Q: What does HSE06+D3(BJ) give for Ga2Te2ClBr [P-1] (P-1 order with 100% unlike pairs) (remark: doubtful: it includes the strain energy of another functional's geometry)?
A: The E − E(Cm ordering) is -0.439 meV per atom.

Task: estimate the PET-OMAD-S (machine-learned potential) result for hafnium dodecaboride [Fm-3m, no. 225].
Answer: volume per atom 8 Å^3/atom

Q: What does DFT-LDA give for SbS2H [R3m, no. 160] (remark: without LO-TO splitting)?
A: The highest-frequency Γ mode without LO–TO splitting is 620 cm^-1.

Task: estimate the HSE result for YGeTaO6 [P-31c, no. 163].
Answer: calculated electronic band gap 5.2 eV